DFT results

1. cubic Y2O3, vacancy–N defect pair (V_Y–N_O), charge -3, spin 1/2, on the Y site with 6 O at a mean 2.28 Å, about C1 symmetry, nucleus: Y with 1 N at 2.23 Å and 5 O at 2.23 to 2.43 Å, 2.23 Å from the atom with the most spin: PBEsol on HSE06 geometries spin-up minus spin-down electron count in the atom's Voronoi cell 0.001 electrons
2. wurtzite AlN, vacancy–Hf defect pair (V_N–Hf_Al), charge -1, spin 1/2, about C1 symmetry, nucleus: Hf with 4 N at 2.09 to 2.93 Å, part of the defect and with the most spin: HSE spin-up minus spin-down electron count in the atom's Voronoi cell 0.333 electrons, spin-up minus spin-down s occupation in the atom's PAW sphere 0.002 electrons, p-orbital spin population in the atom's PAW sphere 0.019 electrons, d contribution to the site's PAW-sphere spin magnetisation 0.182 electrons
3. zincblende GaAs, O–As defect pair (O_As–As_Ga), charge 0, spin 1/2, about C3v symmetry, nucleus: As with 4 Ga at 2.45 to 2.48 Å, 8.31 Å from the atom with the most spin, mean of 6 alike: HSE (remark: this charge is never the stable one; the cell is far too small for this state) spin-up minus spin-down electron count in the atom's Voronoi cell 0.009 electrons, spin-up minus spin-down s occupation in the atom's PAW sphere 0.003 electrons, p-orbital spin population in the atom's PAW sphere 0.002 electrons
4. diamond cubic Si, Cr–Au defect pair (Cr_i–Au_Si), charge 0, spin 3/2, about C3v symmetry, nucleus: Au with 4 Si at 2.32 to 2.50 Å and 1 Cr at 2.61 Å, part of the defect, 2.61 Å from the atom with the most spin: r2SCAN on HSE06 geometries (remark: may be spin-contaminated; sensitive to the k-mesh) spin-up minus spin-down electron count in the atom's Voronoi cell -0.183 electrons